DFT results

## MgCu₂SiTe₂S₂ (space group Pmn2₁, no. 31)
DFT-PBEsol results
formation energy per atom: -0.45 eV/atom

## BaZnInGa₂ (space group Imm2, no. 44)
r2SCAN+SOC results
mean atomic volume: 23.8 Å³/atom

## y-Y₂Si₂O₇, Ge_O (site 3 of 5), substitution level 1/28
rMS-RPBEl results
computed max. energy gap near EF: 1.571 eV
computed E_gap (HOMO-LUMO): 0.723 eV

## FrVTe₂ (001) surface (space group C2/c, no. 15), film thickness 11.3 Å
r2SCAN+D3(BJ)-ATM results
magnetic moment: 0.50 μ_B/atom

## SrAu4Sb (space group F-43m), neutral Au-on-Sb antisite, 24-atom cell, from the pure elements
r2SCAN+D4 results
remark: doubtful: it includes the strain energy of another functional's geometry
energy of formation: -0.23 eV

## HfPd₄In₃ (100) surface (space group I4/mmm, no. 139), film thickness 4.6 Å
SevenNet-0 (machine-learned potential) results
surface energy γ: 0.89 J m⁻²

## Sr₂Ca₃Zn₂ (space group C2/m, no. 12)
DFT-r2SCAN results
mean atomic volume: 36.7 Å³/atom

## HfWSi2C4 (space group P3m1)
DFT-PBEsol results
remark: doubtful: the cell is unstable against strain in DFT
elastic tensor component C11: 326.4 GPa
elastic tensor component C12: 108.5 GPa
elastic tensor component C13: 134.3 GPa
elastic tensor component C33: 405.6 GPa
elastic tensor component C44: -18.97 GPa